DFT results

Q: What does DFT-r2SCAN give for the point defect Ag_Zn in LiZn3 [P63/mmc, No. 194] (16.7% Ag)?
A: The lattice parameter along the a axis is 5.480 Å, the c-axis length is 4.382 Å, the average distance from the dopant site to its 12 nearest neighbors is 2.730 Å and the ΔV/V (per-atom volumes) is 3.509 %.

Task: estimate the DFT-PBE result for the point defect Cd_Ga in In3GaN4 [Cm, No. 8] (under +1.2% of biaxial strain in the (001) plane ({10-11} on the underlying hexagonal axes), 1 in 4).
Answer: lattice parameter along the a axis 12.92 Å, cell parameter along the b axis 3.526 Å, c-axis length 6.066 Å, average distance from the dopant site to its 4 nearest neighbors 2.255 Å and ΔV/V (per-atom volumes) 1.056 %

Q: What does DFT-r2SCAN give for cubic TiC?
A: The lattice parameter along the a axis is 4.333 Å, the volumetric mass density is 4.889 g cm⁻³, the average nearest-neighbour interatomic distance is 2.166 Å and the minimum nearest-neighbour distance is 2.166 Å.
In experiments on TiC (Fm-3m), a = 4.327 Å (NaCl type, 298 K) and the density is 4.93 g/cm³ (face-centred cubic, 298 K).

Task: estimate the DFT-PBE result for the point defect Cr_Ge in GeSiO4 [P21/c, No. 14] (1 in 8).
Answer: lattice parameter along the a axis 5.167 Å, cell parameter along the b axis 4.365 Å, c-axis length 5.166 Å, average distance from the dopant site to its 6 nearest neighbors 1.908 Å and ΔV/V (per-atom volumes) -0.063 %